Formula  Symmetry  System  Functional  Electronic permittivity by independent particles
LiLuGe2O6  P-31c  gap: HSE06, wavelength: 589, thickness: 500  r2SCAN with independent particles and HSE06's gap  3.53
MgSiAsP  I2_12_12_1  gap: HSE06, wavelength: 589, thickness: 500  r2SCAN+rVV10 with independent particles and HSE06's gap  8.14